Simulation summary

Formula; Space group; System; Method; Remark; Result
bare Al(111); -; "N atom (bonded to 2 C and Sn; one of 2 alike) of intact adsorbed Sn(NMe2)4, coverage 0.91 per nm²"; RPBE ΔSCF on r2SCAN+rVV10 geometries; "its lab check passed, but had no case like this; partly dissociated, with a bond stretched by over 18%; at best metastable, as a reacted form is lower; a charge-transfer final state, so the main line may lie higher"; BE(N 1s) relative to the Fermi edge with single-line experimental calibration 397.64 eV
H2O adsorbed on Ru(0001) precovered with 11.8 F per nm²; -; 1.02 nm² cell; r2SCAN+rVV10//rev-vdW-DF2; the same calculation in rev-vdW-DF2 missed its lab check on clean surfaces; "adsorption energy ΔE_ads (exothermic negative) -1.54 eV; adsorption energy difference from the bare surface (positive if weaker) -0.80 eV"
amorphous InGaZnO_x (In/Ga/Zn molar ratio 2/3/1); -; "Ga atom (bonded to 4 O; 2.69 Å from the defect) at interstitial H (charge -1; as H on metal; nearest metals Ga at 1.5 Å, Ga at 2.5 Å, Ga at 2.7 Å, In at 2.9 Å and In at 3.2 Å)"; r²SCAN; "not checked against measurements; a learned potential made the glass; usually not the lowest form at this charge; without the cell's charged background, about 0.2 eV higher per unit of positive charge; with the core hole its sign may differ"; "Ga 1s XPS binding energy shift (initial-state approximation) referenced to the mean of all Ga sites in the defect-free film 0.13 eV; initial-state Ga 1s core-level shift (CLS) from the same atom's binding energy in the pristine structure -0.10 eV"
gas-phase reaction LaCp2(NMe2) → LaCp2 + NMe2; -; -; a collision-limit estimate on r2SCAN-D4//PBE0-D3(BJ); not checked against measurements; "upper bound on log10(k∞/s⁻¹) at 200 °C -14.7; upper bound on log10(k∞/s⁻¹) at 300 °C -8.6; upper bound on log10(k∞/s⁻¹) at 400 °C -4.4"
fluorine interstitial (F_i) in a-In-Ga-Zn-O with In:Ga:Zn = 1:2:1; -; EF = E_CBM, μ = ½E(F2); r²SCAN; "a learned potential made the glass; not checked against measurements"; formation energy spread (1σ) over sites at charge -1 0.26 eV
AlOs; Pm-3m; freestanding NW (wire axis ∥ [100], D = 0.48 nm), longitudinal transport at 300 K, one 4-atom Al2Os2 unit per period; RPBE on rescaled r2SCAN geometries; not checked against measurements; "conductance in the ballistic limit (Fermi energy shifted by -0.2 eV) 5.32 G₀; conductance in the ballistic limit (Fermi energy shifted by -0.1 eV) 4.84 G₀; conductance in the ballistic limit (Fermi energy shifted by +0.1 eV) 3.82 G₀; conductance in the ballistic limit (Fermi energy shifted by +0.2 eV) 2.61 G₀"
indium gallium oxide (amorphous, 1 In per 5 Ga); -; "O atom (bonded to 2 In and 1 Ga; 3.31 Å from the defect) at an O vacancy holding two H (charge +2; as one H on metal and a hydroxyl; the missing O was bonded to 3 Ga; nearest metals Ga at 1.9 Å, Ga at 2.2 Å, Ga at 2.3 Å, In at 3.5 Å and Ga at 3.7 Å)"; r²SCAN; "not checked against measurements; a learned potential made the glass; without the cell's charged background, about 0.2 eV higher per unit of positive charge; with the core hole its sign may differ"; "O 1s XPS binding energy shift (initial-state approximation) referenced to the mean of all O sites in the defect-free film -0.20 eV; initial-state O 1s core-level shift (CLS) from the same atom's binding energy in the pristine structure 0.45 eV"
monoclinic ZrO2; P21/c; substitutional Ir impurity at the Zr site, spin magnetic moments of 0 and 1 μB in charge states -1 and -2, respectively; HSE06; "a lower electronic state was found; one charge is never the lowest (negative U); from an extrapolated curve; such values missed their lab check"; E_rel (q = -2, from the q = -1 geometry) 1.76 eV
zinc-blende ZnS(110), with one H2S for each top Zn, a third of them split into SH and H; -; reaction S-H* + ZnEt2 → S-ZnEt* + C2H6 (first ligand exchange), 1.22 nm² cell; r2SCAN+rVV10; the reference surface relaxed to a lower form; "transition-state interatomic distance of the H–C bond made in the reaction 1.66 angstrom; transition-state interatomic distance of the Zn–S bond made in the reaction 3.10 angstrom; d(S–H) at the TS (bond cleaved) 1.55 angstrom; d(Zn–C) at the TS (bond cleaved) 2.05 angstrom; lower bound on the imaginary frequency of the transition state 542 1/cm"
ferroelectric orthorhombic HfO2; -; interstitial H next to a substitutional Al impurity at the Hf site, charge -1, spin 1/2, about C1 symmetry, nucleus: Al with 6 O at 1.87 to 2.04 Å, part of the defect, 3.9 Å from the atom with the most spin; DD-PBE0 on HSE06 geometries; "this charge is never the stable one; the electron may be partly the host's own"; "quadrupole coupling constant CQ(²⁷Al) 3.00 MHz; integrated spin magnetization in the atom's Voronoi volume 0.000 electrons"
Nd/Al co-doped BaTiO3 perovskite (2 Nd replacing Ba and 2 Al replacing Ti per 8 f.u.); -; one quasi-random cell, stress-free, space group Cm, pseudocubic axes a ≤ b ≤ c, single domain at 0 K and fixed strain; PBEsol; "the same calculation in r2SCAN+rVV10 missed its lab check; seems to include a switch that may be irreversible; the cell is polar, so this may be a frozen ferroelectric's response"; "εr along a between E = −1 and +1 MV/cm 176; field-induced polarization along a at 1 MV/cm (stiffer sense) 11.33 μC cm⁻²; ESD at 1 MV/cm along a (stiffer bias polarity) 4.62 J/cm³; polarization change ΔP along a under 1 MV/cm applied in the dielectrically softer sense 19.63 μC cm⁻²; stored energy density at 1 MV/cm along a (softer field polarity) 5.04 J/cm³"
substitutional F at the O site in low-density amorphous InGaZnO4 (ρ = 4.75 g/cm³); -; 3-fold O site, pre-defect distances 1.86/1.89 Å to Ga and 2.23 Å to In; HISS; "a learned potential made the glass; not checked against measurements; one site in one model"; Fermi level, counted upwards from the conduction band minimum, at which the ion takes two electrons and parts into a neutral O vacancy and a distant ion (charge +1) 0.18 eV
amorphous In-Ga-Zn oxide (In:Ga:Zn = 5:1:6); -; "O atom (bonded to 4 Zn; 3.46 Å from the defect) at an O vacancy (charge 0; the missing O was bonded to 1 In and 2 Zn; nearest metals In at 1.3 Å, Zn at 1.7 Å, Zn at 2.7 Å, Zn at 2.8 Å and Zn at 3.2 Å)"; r²SCAN; "such values missed their lab check; a learned potential made the glass; includes a lasting rearrangement of the glass"; "electric quadrupole coupling constant C_Q of the O-17 nucleus 1.75 MHz; electric field gradient asymmetry parameter 0.50"
Ti; P63/mmc; Pb substituting for Ti at the I2 intrinsic stacking fault on (0001); RPBE on r2SCAN geometries; not checked against measurements; E_seg at the site nearest the fault plane, negative for binding -0.466 eV
[Ce(C6H4O2)2(OH)(H2O)]²⁻ dianion in the aqueous phase; -; "roughly trigonal prismatic, doublet, ligand bound by 4 phenolic O; ligand, in any protonation state: catecholate"; B3LYP-D4/C-PCM with 12 explicit outer waters; -; "mean bond length from Ce to the ligand's phenolic O 2.436 angstrom; Ce–O(H) bond length (avg.) 2.389 angstrom; average Ce–O distance to the coordinated water molecules 2.625 angstrom; number of H-bonds donated by the solute to the outer waters 3; number of hydrogen bonds accepted from outer-sphere water molecules 10"
Al substituting for Mo at the coincidence interface of tetragonal MoSi2(110) with Si-terminated 3C-SiC(111); -; one solute atom per 0.71 nm², matched at 4:9 surface cells, rotated by 0.1°, SiC strained by -2% and -2.3%; r²SCAN; "this method missed its lab check; an idealized interface, with no sites tried inside the SiC; includes a transfer of charge that parted faces wouldn't have"; "change in Griffith work of interfacial separation per solute atom (Rice-Wang, negative if embrittling), solute on the SiC fracture surface -1.03 eV; change in ideal work of separation per unit area on solute segregation, solute remaining on the SiC surface -0.23 J/m2"